DFT results

Co₄Pt₂Cu₃Ni₃ (space group No. 26), 2:2 superlattice | SevenNet-0 (machine-learned potential) | shear modulus (Hill average) 59.06 GPa | Young's modulus (Hill average) 161.4 GPa | Poisson's ratio (Hill average) 0.367 | longitudinal speed of sound in a polycrystal 4.963 km/s | transverse speed of sound in a polycrystal 2.277 km/s | elastic Debye temperature 333.1 K
Hf3Zr3Pt4Ni2 (space group P-1), 2 + 2 superlattice | SevenNet-l3i5 (machine-learned potential) | shear modulus (Hill average) 27.12 GPa | Young's modulus (Hill average) 76.67 GPa | Poisson's ratio (Hill average) 0.414 | longitudinal speed of sound in a polycrystal 3.779 km/s | transverse speed of sound in a polycrystal 1.450 km/s | elastic Debye temperature 185.8 K
BaAgSb (space group No. 194) | SOGGA | shear modulus (Hill average) 29.77 GPa | Young's modulus (Hill average) 73.66 GPa | elastic constant C11 109.3 GPa | elastic constant C12 37.91 GPa | elastic constant C13 26.45 GPa | elastic constant C33 52.41 GPa
InAg₃Sb (space group No. 59) | PET-OMAD-S (machine-learned potential) | shear modulus (Hill average) 22.39 GPa | Young's modulus (Hill average) 61.24 GPa | highest zone-centre vibration of the computed cell 166.7 cm⁻¹ | Poisson's ratio (Hill average) 0.367 | longitudinal speed of sound in a polycrystal 3.399 km/s | transverse speed of sound in a polycrystal 1.557 km/s
CuAgAs₂S₂ (space group No. 14), 2:2 superlattice | PET-OMAD-S (machine-learned potential) | shear modulus (Hill average) 17.55 GPa | Young's modulus (Hill average) 47.92 GPa | Poisson's ratio (Hill average) 0.365 | longitudinal speed of sound in a polycrystal 4.006 km/s | transverse speed of sound in a polycrystal 1.845 km/s | elastic Debye temperature 225.4 K
ordered Hg₀.₅Zn₀.₅S (space group No. 8) | Stillinger-Weber (force field) | shear modulus (Hill average) 23.65 GPa | Young's modulus (Hill average) 64.27 GPa | Poisson's ratio (Hill average) 0.359 | longitudinal speed of sound in a polycrystal 4.181 km/s | transverse speed of sound in a polycrystal 1.963 km/s | elastic Debye temperature 233.6 K
3C-AlN | r2SCAN meta-GGA | shear modulus (Hill average) 133.1 GPa | Young's modulus (Hill average) 330.2 GPa | elastic constant C11 309.7 GPa | elastic constant C12 163.5 GPa | elastic constant C44 198.6 GPa | Poisson's ratio (Hill average) 0.241; vs measured: AlN (P63mc): shear modulus = 130 GPa, Young's modulus = 320 GPa (ceramic), Poisson's ratio = 0.24 (ceramic)
PtAuAg₂ (space group No. 160) | EAM (force field) | shear modulus (Hill average) 35.26 GPa | Young's modulus (Hill average) 97.16 GPa | elastic constant C11 208.2 GPa | elastic constant C12 119.5 GPa | elastic constant C13 94.49 GPa | elastic constant C33 172.2 GPa
Ca₂ZrPbO₆ (space group No. 12) | SevenNet-l3i5 (machine-learned potential) | shear modulus (Hill average) 59.01 GPa | Young's modulus (Hill average) 154.1 GPa | highest zone-centre vibration of the computed cell 690.7 cm⁻¹ | Poisson's ratio (Hill average) 0.306 | longitudinal speed of sound in a polycrystal 6.120 km/s | transverse speed of sound in a polycrystal 3.235 km/s
CuGeAsTe (space group No. 160) | PET-OMat-S (machine-learned potential) | shear modulus (Hill average) 16.76 GPa | Young's modulus (Hill average) 45.68 GPa | elastic constant C11 78.55 GPa | elastic constant C12 53.17 GPa | elastic constant C13 36.30 GPa | elastic constant C33 92.15 GPa
IrPb₂ (space group No. 225) | PET-OMAD-S (machine-learned potential) | shear modulus (Hill average) 19.89 GPa | Young's modulus (Hill average) 55.73 GPa | elastic constant C11 139.3 GPa | elastic constant C12 70.66 GPa | elastic constant C44 13.59 GPa | highest zone-centre vibration of the computed cell 104.1 cm⁻¹
Hf3Zr3CN (space group P3), 1 + 1 superlattice | PET-OMAD-S (machine-learned potential) | shear modulus (Hill average) 65.12 GPa | Young's modulus (Hill average) 166.8 GPa | highest zone-centre vibration of the computed cell 576.0 cm⁻¹ | Poisson's ratio (Hill average) 0.281 | longitudinal speed of sound in a polycrystal 4.652 km/s | transverse speed of sound in a polycrystal 2.568 km/s